First-principles data

* CaSe (100) [Fm-3m]/SrS2 (112) [I4/mcm], fit 2: r2SCAN+rVV10 work of separation W_sep 0.528 J/m^2, shortest interatomic distance across the interface 2.95 Å, interface dipole potential step ΔV -0.0192 eV
* Zr2InN (0001) [P63/mmc]/B6P (0001) [R-3m]: r2SCAN+rVV10 shortest interatomic distance across the interface 2.24 Å, interface dipole potential step ΔV -0.136 eV
* rock-salt zirconium nitride (#225): r2SCAN E_form -1.9 eV/atom [measured: formation enthalpy -87 kcal/mol (298 K)]
* MgI2 (01-11) [P-3m1]/Si3Ge (112) [P-4m2] [diamond structure (110)]: r2SCAN+rVV10 work of separation W_sep 0.557 J/m^2, shortest interatomic distance across the interface 2.56 Å, interface dipole potential step ΔV 0.0677 eV
* monolayer MoTeS stacked on monolayer Mo0.25W0.75Te2: r2SCAN+rVV10 (remark: unreliable, as it has next to no gap) interlayer adhesion energy 18.1 meV/Å², interlayer distance d 3.56 Å, potential step due to the interface dipole 0.226 eV
* Sc3MgN(110) slab (#221): r2SCAN work function 3.5 eV
* HfN (100) [Fm-3m]/AlN (10-10) [P63mc] interface: r2SCAN+rVV10 with HSE06 band edges (remark: this method failed a lab check: a barrier's change between two metals on one substrate) Φ_Bn 2.28 eV, Φ_Bp 3.36 eV
* GeO2 (10-10) [P3121]/CaPtF6 (01-12) [R-3] junction: r2SCAN+rVV10 with HSE06 band edges valence band offset E_v(film) − E_v(substrate) -0.454 eV, conduction band offset E_c(film) − E_c(substrate) 0.332 eV
* Pb (111)–C-terminated W2C (110) interface: r2SCAN+rVV10 work of separation W_sep 1.48 J/m^2, W_ad (capped at 2γ_metal) 0.931 J/m^2, equilibrium contact angle 0 degrees, equilibrium interfacial distance d_0 2.28 Å
* Ni3B (001) [Pnma]/AlGaN2 (010) [Pmc21] [wurtzite (10-10)] interface: r2SCAN+rVV10 with HSE06 band edges (remark: this method failed a lab check: a barrier's change between two metals on one substrate) Φ_Bn 1.78 eV, Φ_Bp 2.61 eV
* BaHCl (001) [P4/nmm]/AlAs (110) [F-43m] junction: r2SCAN+rVV10 with HSE06 band edges valence band offset E_v(film) − E_v(substrate) -1.65 eV, conduction band offset E_c(film) − E_c(substrate) 0.808 eV
* Ti3AlC2 (0001) [P63/mmc]/CaS (100) [Fm-3m]: r2SCAN+rVV10 (remark: this method failed a lab check: work of separation) work of separation W_sep 1.30 J/m^2